{"formula": "AlN(0001) with a 3:4 ratio of adsorbed F to top-layer Al", "case": "surface F atom (bonded to Al; level with the adsorbate-free surface's top heavy atom; one of 3 alike) beside intact adsorbed ZrCl4, coverage 1.00 per nm²", "xc": "r2SCAN ΔSCF on r2SCAN+rVV10 geometries", "remark": "its lab check passed, but had no case like this; the slab has an unscreened polarization field; the slab's own field lowers the top's lines by roughly 0.55 eV against the substrate's; a bond of the surface opens", "E_B(F 1s) (adsorbate-free surface E_vac = 0, calibrated to one experimental line) [eV]": 690.16}
{"formula": "clean β-Ga2O3(010) surface", "case": "F atom (in F4Mo; bonded to Mo, and to Ga of the surface; F-Mo 1.99 Å, F-surface Ga 1.94 Å) of reacted MoF6 (split into F4Mo (on Ga and O) and 2 × F (on Ga)), coverage 0.73 per nm²", "xc": "r2SCAN ΔSCF on r2SCAN+rVV10 geometries", "remark": "its lab check passed, but had no case like this; the surface is metastable, as it has a lower form; other products may be lower; less sure, as electrons probably drifted into a level that the hole pulls down", "E_B(F 1s) (adsorbate-free surface E_vac = 0, calibrated to one experimental line) [eV]": 691.73}
{"formula": "amorphous Al2O3 on amorphous In3GaZn2O8", "case": "added F atom (bonded to 2 Al at 1.78 to 1.87 Å with an angle of 132°; 1.8 Å into the amorphous Al2O3 from the interface) at an O vacancy with added F (charge +1; 1.8 Å into the amorphous Al2O3 from the interface) in a stack", "xc": "r2SCAN ΔSCF on HSE06 geometries", "remark": "atoms' shifts narrowly missed their lab check; one small model of the interface; includes a wider rearrangement of the stack", "core-level F 1s binding energy (on a scale that puts the mean O 1s line of the amorphous Al2O3 at 531 eV, calibrated to one measured line of each element) [eV]": 687.04}
{"formula": "(100)-oriented orthorhombic Hf0.5Zr0.5O2 on amorphous SiO2", "case": "added F atom (bonded to 1 Zr at 2.07 Å and 1 Hf at 2.08 Å with an angle of 116°; 0.2 Å into the orthorhombic Hf0.5Zr0.5O2 from the interface) at an O vacancy with added 2 F (charge +1; spin moment 1 μB; at the interface) in a stack", "xc": "HSE06 ΔSCF", "remark": "atoms' shifts narrowly missed their lab check; one small model of the interface; the alloy is an ordered stand-in; the mean of any spin-split line", "core-level F 1s binding energy (from the valence band maximum of orthorhombic Hf0.5Zr0.5O2, calibrated to one measured line) [eV]": 682.55}